{"compound": "Sr2PtZn", "space_group": "R3m", "method": "LDA", "formation energy from the elements [eV atom⁻¹]": -0.6}
{"compound": "AlGaN2", "space_group": "R3m", "system": "+1.6% biaxial strain in the (0001) plane", "method": "HSE", "computed lowest direct bandgap [eV]": 3.764}
{"compound": "AgRuGa", "space_group": "Pmmm", "method": "r²SCAN", "remark": "without LO-TO splitting", "top zone-centre optical mode [cm⁻¹]": 309}
{"compound": "Zn2SnSiN4", "space_group": "I-4", "method": "BLYP", "average volume per atom [Å³/atom]": 13}
{"compound": "LiBa2AgAs2", "space_group": "P-6m2", "method": "LDA", "formation energy from the elements [eV atom⁻¹]": -0.9}
{"compound": "HfAuZn2", "space_group": "Immm", "method": "HSE", "electronic DOS in a window of about ±0.4 eV centered on the Fermi energy [states/eV per atom]": 0.387, "highest phonon frequency at q = 0 for the cell used in the calculation [cm⁻¹]": 200.9}
{"compound": "NbSiAs", "space_group": "P4/nmm", "system": "-3% biaxial strain in the (110) plane", "method": "SG4", "electronic DOS in a window of about ±0.2 eV centered on the Fermi energy [states/eV per atom]": 0.186, "E_strain [meV atom⁻¹]": 42.23, "mean in-plane stress (negative in compression) [GPa]": -14.98}
{"compound": "CsSbO2", "space_group": "C2/c", "method": "LAK", "remark": "doubtful: it includes the strain energy of another functional's geometry", "formation energy from the elements [eV atom⁻¹]": -1.8}